| crystal | space group | system | theory | remark | formation enthalpy [eV] |
|---|---|---|---|---|---|
| potassium difluorophosphate | Pnma, orthorhombic | neutral O self-interstitial, 24-atom cell, from the pure elements | r2SCAN+D3(BJ) | doubtful: it relaxed to a cell whose proportions differ from the given one's by over 8% | 1.94 |
| Fe₈Mo₃W | P3m1, trigonal | neutral Fe vacancy (site 1 of 4), 36-atom cell, from the pure elements | DFT-PBEsol | doubtful | 2.57 |
| LaAl4 | I4/mmm | neutral Al vacancy (5-fold site), 25-atom cell, La-rich | DFT (r2SCAN) | - | -0.08 |
| Nb13W3 | Amm2 | neutral Nb vacancy (site 3 of 7), 32-atom cell, Nb-rich | DFT-PBEsol | - | 3.40 |
| Ga₄Mn₃ | R3̄m, rhombohedral | neutral Ga-on-Mn antisite (11-fold site), 28-atom cell, Ga-rich | DFT-PBEsol | - | 0.24 |
| AcLiSbH | P3m1, trigonal | neutral Li self-interstitial, 32-atom cell, from the pure elements | r2SCAN+D4 | doubtful | 1.75 |
| InLa₂CaO | P4/mmm, tetragonal | neutral In-on-La antisite, 30-atom cell, from the pure elements | DFT (LDA) | doubtful: it includes the strain energy of another functional's geometry | 1.67 |
| Al₂PtSr | R3̄m, rhombohedral | neutral Pt-on-Al antisite, 32-atom cell, from the pure elements | SevenNet-0 (machine-learned potential) | - | -0.34 |
| Sn2GeTe4 | P-1 | neutral Kr interstitial, 35-atom cell, from the pure elements | MS0 | doubtful: it includes the strain energy of another functional's geometry | 2.48 |
| Pd₁₄CrTe | P4/mmm, tetragonal | neutral Pd vacancy (site 1 of 5), 32-atom cell, from the pure elements | MACE-MPA-0 (machine-learned potential) | - | 1.34 |
| MnMoNbTa | F4̄3m, cubic | neutral Mn-on-Mo antisite, 32-atom cell, from the pure elements | hybrid DFT (HSE06) | doubtful: it includes the strain energy of another functional's geometry | 0.81 |
| Sn2SSeTe2 | C2/m | neutral Se-on-Sn antisite (next to 2 S, 2 Se and 2 Te), 36-atom cell, from the pure elements | hybrid DFT (HSE06) | doubtful: it includes the strain energy of another functional's geometry | 2.07 |
| PdSe₆Cl₂ | P2₁/c, monoclinic | neutral Pd vacancy, 36-atom cell, from the pure elements | MS-B86bl | doubtful: it includes the strain energy of another functional's geometry | 1.99 |
| Mo₅W₂ | I4/mmm, tetragonal | neutral W-on-Mo antisite (next to 8 W), 35-atom cell, W-rich | DFT (r2SCAN) | - | 0.03 |
| TaWMoSi6 | I4mm | neutral Si vacancy (next to 1 Mo, 5 Si and 4 W), 36-atom cell, from the pure elements | PET-OMAD-S (machine-learned potential) | - | 2.66 |
| AlTa₂C | R3m, rhombohedral | neutral H in an interstitial position, 28-atom cell, from the pure elements | hybrid DFT (HSE06) | doubtful: it includes the strain energy of another functional's geometry | 0.18 |
| α-niobium dioxide | I4₁/a, tetragonal | neutral Nb vacancy (site 1 of 2), 48-atom cell, Nb-rich | rVV10 | doubtful: it includes the strain energy of another functional's geometry | 2.91 |
| Sn₄AuK₃ | Pmmn, orthorhombic | neutral He in an interstitial position, 32-atom cell, from the pure elements | DFT-PBEsol | - | 0.23 |
| TiTaNb2Co8 | P-4m2 | neutral Ta-on-Nb antisite, 24-atom cell, from the pure elements | DFT (r2SCAN) | - | -0.12 |
| Zn₃Hg₃S₄Se₂ | Pmm2, orthorhombic | neutral S-on-Se antisite (next to 4 Hg), 24-atom cell, from the pure elements | hybrid DFT (HSE06) | doubtful: it includes the strain energy of another functional's geometry | 0.08 |
| NbTi₅C₂N₄ | P3m1, trigonal | neutral Nb-on-Ti antisite (site 4 of 5), 48-atom cell, from the pure elements | DFT-PBEsol | - | 1.38 |
| Ni₇Pt₂Fe₃ | P4/mmm, tetragonal | neutral Pt-on-Ni antisite (next to 4 Fe, 4 Ni and 4 Pt), 48-atom cell, from the pure elements | BEEF-vdW | doubtful: it includes the strain energy of another functional's geometry | 0.31 |
| MgLiFrTe₂ | I4̄m2, tetragonal | neutral Mg-on-Li antisite, 25-atom cell, from the pure elements | DFT-PBEsol | - | 1.74 |
| hafnium germanate | P2₁2₁2, orthorhombic | neutral Hf vacancy, 24-atom cell, from the pure elements | DFT (r2SCAN) | doubtful: a missing or small moment may come from starting with too little spin, or none | 18.72 |